First-principles data

PBEsol on r2SCAN+rVV10 geometries run on Sr5Ti4O13 (Ruddlesden–Popper) with 2 Al-for-Ti substitution(s) and 1 O vacancy per 2 f.u., lowest-energy arrangement among those sampled, no residual stress, space group C2, a ≤ b on the ideal Ruddlesden-Popper lattice (remark: not checked against measurements) finished: mean Born effective charge of Sr along a = 2.43 e, mean Born effective charge of Sr along b = 2.43 e, mean Born effective charge of Sr along c = 2.69 e, mean Born effective charge of Ti along a = 6.61 e, mean Born effective charge of Ti along b = 6.61 e, mean Born effective charge of Ti along c = 6.09 e